formula; space group; case; method; remark; result
RuBC; Amm2; -; PBEsol; -; "electronic DOS in a window of about ±0.4 eV centered on the Fermi energy 0.591 states/eV per atom; shear modulus (VRH average) 166.7 GPa; Young's modulus (Voigt–Reuss–Hill average) 424.0 GPa; polycrystalline Poisson's ratio ν (Hill average) 0.272; longitudinal wave speed c_L in a polycrystal 8.309 km s⁻¹; polycrystalline transverse sound velocity 4.652 km s⁻¹"
HfCo3Al2; P-3m1; Ir substituting for Co (next to 4 Al and 4 Hf), 1 in 18; HSE06; -; "electronic DOS in a window of about ±0.4 eV centered on the Fermi energy 0.321 states/eV per atom; degree of spin polarisation around E_F 5.94 %; total magnetization of the cell 10.36 μB; maximum local spin moment 1.124 μB"
rhombohedral intermetallic MgSc₂Au₄Al; No. 166; -; PBEsol; -; electronic DOS in a window of about ±0.4 eV centered on the Fermi energy 0.454 states/eV per atom
tetragonal lanthanum gold silver silicide La₂Au₃AgSi₄; No. 115; -; PBEsol; -; electronic DOS in a window of about ±0.4 eV centered on the Fermi energy 0.322 states/eV per atom
cubic intermetallic Sc₂RuNi; No. 225; neutral vacancy on the nickel sublattice, 32-atom cell; HSE06; -; electronic DOS in a window of about ±0.4 eV centered on the Fermi energy 0.359 states/eV per atom
ScCoGa3; Pm-3m; neutral Ga vacancy (14-fold site), 30-atom cell; r2SCAN; -; electronic DOS in a window of about ±0.4 eV centered on the Fermi energy 0.483 states/eV per atom
monoclinic calcium lanthanum titanium oxide CaLa₃Ti₄O₁₂; No. 6; neutral vacancy on the oxygen sublattice (site 2 of 8), 40-atom cell; PBEsol; -; electronic DOS in a window of about ±0.4 eV centered on the Fermi energy 0.402 states/eV per atom
rhombohedral indium selenide In₃Se₄; No. 166; copper incorporated on the indium sublattice (6-fold site), 1 in 12; r2SCAN+rVV10; doubtful; electronic DOS in a window of about ±0.4 eV centered on the Fermi energy 0.131 states/eV per atom
monoclinic hafnium zirconium titanium nitride Hf₃Zr₄TiN₈; No. 8; neutral vacancy on the zirconium sublattice (site 3 of 4), 48-atom cell; TM; -; electronic DOS in a window of about ±0.4 eV centered on the Fermi energy 0.309 states/eV per atom
tetragonal tantalum tungsten silicide Ta₂WSi₂; No. 127; neutral vacancy on the tantalum sublattice, 30-atom cell; r2SCAN; -; electronic DOS in a window of about ±0.4 eV centered on the Fermi energy 0.462 states/eV per atom
tetragonal intermetallic MgTaNi₂; No. 123; niobium incorporated on the tantalum sublattice, 1 in 8; HSE06; -; electronic DOS in a window of about ±0.4 eV centered on the Fermi energy 0.360 states/eV per atom
tetragonal Bi₂La₈Sb₅Si; No. 122; far pair; r2SCAN; -; "electronic DOS in a window of about ±0.4 eV centered on the Fermi energy 0.472 states/eV per atom; pairwise interaction energy ΔE_int (positive = repulsive) 0.029 eV"
monoclinic scandium hafnium nitride ScHf₅N₆; No. 12; -; HISS; -; electronic DOS in a window of about ±0.4 eV centered on the Fermi energy 0.247 states/eV per atom
tetragonal intermetallic Ti₄CoCu₃; No. 99; cadmium incorporated on the copper sublattice (next to 2 Co, 6 Cu and 6 Ti), 1 in 12; r2SCAN; -; electronic DOS in a window of about ±0.4 eV centered on the Fermi energy 0.829 states/eV per atom
hexagonal lanthanum palladium silver germanide La₂PdAgGe₂; No. 187; -; PBEsol+SOC; -; electronic DOS in a window of about ±0.4 eV centered on the Fermi energy 0.708 states/eV per atom
tetragonal lanthanum tantalum germanide LaTaGe; No. 129; silicon incorporated on the germanium sublattice, 1 in 8; HSE06; -; electronic DOS in a window of about ±0.4 eV centered on the Fermi energy 0.571 states/eV per atom